DFT results

- amorphous GeSe, reaction Ge-Se + H2O → Ge-OH + H-Se of one molecule with one Ge-Se bond, at one 2.47 Å bond picked as typical, with the attacked Ge bonded to 2 Se and 2 Ge, and the leaving Se to 3 Ge at angles of 111° and 116° to the bond, in the product: r²SCAN+rVV10 (remark: a learned potential made the glass) internuclear distance r between the attacked germanium and the leaving selenium 3.23 Å, Ge–O_mol distance at the attacked Ge 1.85 Å, O(molecule)–H(transferred) distance 3.37 Å, Se···H distance (leaving atom to transferred atom) 1.48 Å
- a-GaZnO (Ga:Zn = 1:5), O atom (neighbours Ga at 1.78 Å (which has 4 O), Ga at 1.79 Å (4 O); 3.28 Å from the defect) at an O vacancy holding one H (charge -1; as H on metal; the missing O was bonded to 2 Ga and 1 Zn; nearest metals Ga at 1.6 Å, Zn at 2.0 Å, Ga at 2.9 Å, Zn at 3.0 Å and Zn at 3.3 Å): r²SCAN ΔSCF (remark: not checked against measurements; a learned potential made the glass; metals trap two of the electrons, and in HSE06 such forms are almost never as stable as charge +1; without the cell's charged background, about 0.2 eV higher per unit of positive charge) oxygen 1s core-level binding energy minus its mean value in the film without defects -0.25 eV
- bare Co(0001), intact adsorbed ZrCl4, coverage 1.19 per nm²: r²SCAN on r²SCAN+rVV10 geometries work function of the adsorbate-covered surface 4.73 eV
- monoclinic zirconium oxide, Ga_Zr–Ga_Zr, most stable geometry for each charge state: DD-r²SCAN (remark: its two charges lie on unlike sites or axes; not checked against measurements) (0/2−) transition level above the valence band 1.88 eV, d(ET − EV)/dp, 0/-2 level 4 meV/GPa, pressure coefficient of EC − ε(0/-2) -3 meV/GPa
- C2H6 adsorbed on bare Cu(100), coverage 0.99 per nm², intact: rev-vdW-DF2 (remark: the same calculation in r2SCAN+rVV10 missed its lab check) adsorption energy (negative if bound) -0.22 eV
- 4H-silicon carbide, Mg_Si–Sc_Si, most stable geometry for each charge state: HSE06 (remark: the spin is unsure; not checked against measurements) ΔE^f (q = 0, hydrostatic, ΔV/V0 = -1.5%) 370 meV, ΔE^f (q = 0, hydrostatic, ΔV/V0 = +1.5%) -366 meV, E_form(ε_biax = -2%) − E_form(ε_biax = 0), (001) plane, q = 0 897 meV, E_form(ε_biax = +2%) − E_form(ε_biax = 0), (001) plane, q = 0 -1011 meV, formation enthalpy change of the defect in charge state 0 with uniaxial loading along [100] to -1% strain, preferred orientation 177 meV, formation enthalpy change of the defect in charge state 0 with uniaxial loading along [100] to +1% strain, preferred orientation -205 meV
- bilayer of a-HfO2 on top of a-SiO2, Hf atom (bonded to 5 O at 1.93 to 2.36 Å; 4.0 Å from the defect's centre; 0.7 Å into the amorphous HfO2 from the interface) at an O vacancy with added H (charge +3; 0.9 Å into the amorphous HfO2 from the interface) in a stack: PBEsol ΔSCF on HSE06 geometries (remark: atoms' shifts narrowly missed their lab check; one small model of the interface; includes a wider rearrangement of the stack; atoms move off their sites; the passivant doesn't stay bonded at the defect; the frozen core made Hf's shifts 21% too large in test molecules) Hf 4f binding energy shift relative to the average inside the defect-free amorphous HfO2 0.94 eV, initial-state Hf 4f CLS vs. the mean line of the defect-free a-HfO2 interior 0.73 eV, final-state contribution to the Hf 4f core-level shift relative to the mean line inside defect-free amorphous HfO2 0.21 eV
- one Sc atom on a free-standing 1H-MoTe2 sheet with an O impurity on one Te site of the upper surface: RPBE on r²SCAN+rVV10 geometries (remark: the same calculation in r2SCAN+rVV10 missed its lab check; the highest hop lies on one face, not in the crossing) energy of the transition state for crossing the sheet, with the free atom as zero -0.91 eV, transition-state energy for passing through the sheet, relative to an adatom on the pristine sheet 0.28 eV
- zinc-blende GaAs in F-43m, Ni on Ga's site, neutral, 3 unpaired electrons: PBEsol (partly with r²SCAN force constants) + T-matrix and Boltzmann transport (remark: the same calculation in r2SCAN missed its lab check; leaves out scattering by the defect's spin or reorientation; from a small supercell, whose images affect the defect strongly; sensitive to a small gap between the defect's levels) kL (300 K, defect conc. 1e17 cm⁻³) 35.9 W m-1 K-1, lattice thermal conductivity κL (300 K, 1e18 defects/cm³) 35.8 W m-1 K-1, phonon thermal conductivity at 300 K and a defect density of 1 × 10¹⁹ cm⁻³ 34.9 W m-1 K-1, κL at 300 K with 1 × 10²⁰ defects/cm³ 28.8 W m-1 K-1, phonon thermal conductivity at 300 K and a defect density of 1 × 10²¹ cm⁻³ 15.3 W m-1 K-1
- amorphous La2Si2O7, reaction La-O + H2S → La-SH + H-O of one molecule with one La-O bond, at one 2.51 Å bond picked as typical, with the attacked La bonded to 8 O, and the leaving O to 1 Si and 3 La at angles of 103°, 106° and 118° to the bond: r²SCAN+rVV10 (remark: this method missed its lab check on reaction energies; a learned potential made the glass; other bonds change too; the search is unsure in glasses with a metal; the molecule splits at another bond first; the attacked bond doesn't fully break; counted from a lower form of the glass) reaction Gibbs energy at 25 °C and 1 bar partial pressure of each gas 1.34 eV, reaction Gibbs energy at 400 °C and 1 bar partial pressure of each gas 1.98 eV, reaction Gibbs energy at 900 °C and 1 bar partial pressure of each gas 2.80 eV
- hydroxylated α-Al2O3(0001), with 15.3 bridging OH per nm², N atom (in a molecule with no bond to the surface; bonded to H, N and C; donating an H bond to O) of intact adsorbed benzotriazole, coverage 0.73 per nm²: PBEsol ΔSCF on r²SCAN+rVV10 geometries (remark: not checked against measurements) core-level N 1s binding-energy shift (relative to N bonded to H, C and N in gaseous benzotriazole) -1.80 eV
- C in Fd-3m, Mg on C's site next to Sn on C's site, charge 0, atom: Mg with 9 C at 1.84 to 2.07 Å and 1 Sn at 2.26 Å, part of the defect: HSE06 ΔSCF on r²SCAN geometries (remark: such values missed their lab check, which had only other elements; one k-point can split like atoms by about 0.3 eV; the frozen core may make Mg's shifts 10 to 20% too large) Mg 2p core-level shift with respect to Mg_C in the -2 charge state 5.07 eV
- hexagonal lanthanum(III) oxide, Sr_La–Y_La, charge 0, spin 1/2, about C1 symmetry, nucleus: O with 1 Y at 2.42 Å, 1 O at 2.49 Å, 3 La at 2.66 to 2.93 Å and 1 Sr at 2.72 Å, with the most spin: PBEsol on HSE06 geometries (remark: a lower, rearranged state exists) a_iso(¹⁷O) -27.9 MHz, anisotropic ¹⁷O hyperfine coupling constant b (A∥ = a + 2b) -68.3 MHz, quadrupolar coupling constant χ of oxygen-17 -7.88 MHz, spin density integrated over the atom's Voronoi cell 0.477 electrons
- Si2H6_ad on the CoSi(100) facet terminated by both Co and Si and already bearing CH2CHCH2 at a surface density of 3.4 nm⁻², cell cross-section 1.17 nm^2: optB88-vdW//rev-vdW-DF2 (remark: the same calculation in rev-vdW-DF2 missed its lab check on clean surfaces; the layer rearranges into a higher form than its reference, and a lower one may exist; an adsorbed state may be short-lived; it may split as it lands) adsorption energy E_ads (negative = bound) -1.49 eV, change in E_ads with respect to the pristine surface (positive = less strongly bound) 0.56 eV
- ordered AlSb0.125As0.875 in F-43m, point defect Ag_i, alloy with an ordered atomic arrangement: r²SCAN with HSE06 band edges (remark: a lower state may be missing) highest stable charge state 1 e, lowest stable defect charge state 0.00 e
- hydroxylated α-cristobalite SiO2(101) (single silanols, 4.9 OH/nm²), reaction O-H* + Ge(OEt)4 → O-Ge(OEt)3* + EtOH (first ligand exchange), slab area 1.63 nm² per cell: HSE06-D3(BJ)//r²SCAN+rVV10 with a ωB97M-V cluster correction (remark: not checked against measurements) binding energy of the reactant to the surface (negative if bound) -1.38 eV, reaction energy after byproduct desorption, relative to the separated reactants -0.97 eV
- dimerized Si(100) (2×1) fully covered by OH/H pairs, one per dimer, with the OH groups in line along one side of the row, surface O atom (bonded to 2 Si; 0.9 Å below the adsorbate-free surface's top heavy atom) beside reacted GeCl4 (split into Cl3Ge (on Si) and Cl (on Si)), θ = 0.85 nm⁻²: r²SCAN on r²SCAN+rVV10 geometries (remark: the surface is metastable, as it has a lower form; includes a rearrangement of the slab; other products may be lower) ground-state Bader charge of O -1.63 e, O Bader charge (core-hole state, incl. hole charge) -0.95 e
- substitutional N on the Si site with added H near the Si2N2O/Si(001) interface, 3.9 Å deep in Si, measured from interface 1: TASK (remark: one site in one model; includes a wider rearrangement of the stack; an unsure charge correction; the same calculation in HSE06 missed its lab check) +1/0 trap level above the silicon valence band edge 0.82 eV
- V_S–2F complex near the a-Al2O3/monolayer MoS2 interface, distance to interface 1 = 1.5 Å, in 1L-MoS2: r²SCAN+rVV10 (remark: one site in one model; a broken-symmetry spin state; includes a wider rearrangement of the stack; its depth differs with its charge; not checked against measurements) passivation energy gain relative to 2 free F atoms (positive = bound), for charge -1 both with and without the added atoms 8.44 eV, binding energy (positive if bound) relative to 2 free F atoms (Fermi level at the CBM of monolayer MoS2) 8.44 eV
- Mo(110) (clean surface), C atom (in C3H11AlN; bonded to 3 H and N; one of 3 alike) of reacted AlH3(NMe3) (split into C3H11AlN (on Mo) and H (on Mo)), θ = 0.89 nm⁻²: PBEsol ΔSCF on r²SCAN+rVV10 geometries (remark: not checked against measurements; other products may be lower; the hole is probably overscreened in this small cell; a charge-transfer final state, so the main line may lie higher) core-level C 1s binding-energy shift (relative to C bonded to 3 H and N in gaseous AlH3(NMe3), after adding the adsorbate-free surface's work function) 0.01 eV
- diamond-cubic Ge in Fd-3m, N on Ge's site next to Sn on Ge's site, net spin 0 μB at charge +1 and 1 μB at charge 0: HISS (remark: such values missed their lab check) Franck–Condon shift dFC in charge state +1, from the geometry of charge state 0 0.04 eV, Huang–Rhys factor S for relaxation in charge state +1 from the geometry of charge state 0 1.9, effective phonon energy at charge +1, +1/0 configuration coordinate 19 meV, Franck–Condon shift dFC in charge state 0, from the geometry of charge state +1 0.03 eV, Huang–Rhys factor S for relaxation in charge state 0 from the geometry of charge state +1 1.8, effective phonon energy at charge 0, +1/0 configuration coordinate 19 meV
- Re in P63/mmc, free-standing 1.78 nm thick (0001) film, 8 atomic layers, 300 K, current along [11-20]: RPBE on rescaled r²SCAN geometries (remark: not checked against measurements) width-normalised Sharvin conductance GSh/W 23.2 G₀/nm, Sharvin conductance per unit area 0.998 ×10¹⁵ S/m², bulk-normalized ballistic conductance per area 0.906, conductivity normalised by its bulk value at the same constant τ 0.987
- atomic carbon adsorbed on iridium (111) with oxygen preadsorbed at 9.7 atoms/nm², cell cross-section 1.03 nm^2: r²SCAN+rVV10//rev-vdW-DF2 (remark: the same calculation in rev-vdW-DF2 missed its lab check on clean surfaces; the layer rearranges into a higher form than its reference, and a lower one may exist; the search may have missed a lower arrangement of the layer) E_f (vs. CH4(g), H2(g)) 3.16 eV, change in E_ads with respect to the pristine surface (positive = less strongly bound) 1.75 eV
- rock salt ZnO with Li on 4.17% of the cation sites and Y on 4.17% of the cation sites, stress-free, one quasi-random Zn44Li2Y2O48 cell: HSE06 on r²SCAN+rVV10 geometries (remark: this method missed its lab check) theoretical electronic band gap (counting any defect levels) 2.97 eV
- rhodium silicide (RhSi) in Pnma, P interstitial migration, kick-out ground state P_Si, highest-energy saddle point along [010], nearest neighbours of P: 6 Rh, 4 Si, Si host atoms displaced from lattice positions: r2SCAN lower local-mode energy ħω_⊥ of phosphorus transverse to the path (frozen host) 43 meV, energy ħω of the higher of the two P modes transverse to the diffusion path (frozen lattice) 47 meV
- aluminum nitride (AlN), S_N–S_N, charge -1, spin 1/2, about Cs symmetry, nucleus: S with 4 Al at 2.21 to 2.37 Å, part of the defect, 3.35 Å from the atom with the most spin: PBEsol on HSE06 geometries ³³S NQCC 2.85 MHz, spin density integrated over the atom's Voronoi cell 0.001 electrons
- ferroelectric orthorhombic hafnium dioxide, La_Hf–Ta_Hf, charge -3, spin 1/2, about C1 symmetry, nucleus: O with 2 Hf at 2.03 to 2.09 Å and 1 Ta at 2.09 Å, 2.09 Å from the atom with the most spin: PBEsol on HSE06 geometries (remark: the electron may be partly the host's own) a_iso(¹⁷O) -0.84 MHz, anisotropic ¹⁷O hyperfine coupling constant b (A∥ = a + 2b) -3.80 MHz, quadrupolar coupling constant χ of oxygen-17 2.26 MHz, spin density integrated over the atom's Voronoi cell 0.040 electrons
- isolated Nb atom adsorbed on the basal plane of single-layer 1T-SnS2: transition-state theory on PBEsol with r²SCAN+rVV10's prefactor (remark: the same calculation in r2SCAN+rVV10 missed its lab check on barriers) single-path hopping rate in the most favourable direction at 25 °C 1.7e-05 s⁻¹, single-path hopping rate in the most favourable direction at 100 °C 0.060 s⁻¹, single-path hopping rate in the most favourable direction at 250 °C 650 s⁻¹, single-path hopping rate in the most favourable direction at 400 °C 110000 s⁻¹
- a-InGaO (In:Ga = 1:2), O atom (neighbours Ga at 1.85 Å (which has 4 O), Ga at 1.92 Å (4 O), Ga at 1.94 Å (5 O)), quenched structure 6, no defects: HSE06 ΔSCF on r²SCAN geometries (remark: not checked against measurements; a learned potential made the glass) oxygen 1s core-level binding energy minus its mean value in the film without defects 0.29 eV
- zinc-blende GaP in F-43m, Ru on Ga's site, charge -1, spin 1, about C3v symmetry, nucleus: Ga with 4 P at 2.37 to 2.38 Å, 3.73 Å from the atom with the most spin, mean of 3 alike: r²SCAN on HSE06 geometries (remark: the ground state is unsure; the isotropic part lacks core polarization; in a test radical the isotropic part was over 25% off the all-electron value) ⁶⁹Ga isotropic hyperfine coupling -14.0 MHz, Ga-69 dipolar hyperfine constant A_dip (A∥ = A_iso + 2A_dip) -0.85 MHz
- the transition state of the gas-phase insertion Ti(N(CH3)2)2Cl2 + SiCl2 → Ti(N(CH3)2)2(SiCl3)Cl, singlet path: ωB97X-D3(BJ) imaginary frequency magnitude 161 cm-1, Hirshfeld fragment charge (first reactant) 0.10 e
- β-Si3N4(0001) with 6.0 NH2 and 6.0 NH per nm², Hf atom (in Cl5H5HfN3Si2; bonded to 3 N, and to 4 N of the surface) of the adsorbed product of the step Hf-N-H* + Si2Cl6 → Hf-N-Si(SiCl3)Cl2* + HCl (earlier: HfCl4 binds at N-H and loses Cl as HCl, then NH3 replaces the grafted group's Cl with NH2, releasing HCl (three times); SiCl3 = trichlorosilyl), coverage 0.67 per nm²: PBEsol ΔSCF on r²SCAN+rVV10 geometries (remark: its lab check passed, but had no case like this; its calibration, in a metal, may not carry over; the product may have lower forms; less sure for a transition metal in a compound) EB(Hf 4f7/2) (adsorbate-free surface E_vac = 0, calibrated to one experimental line) 19.08 eV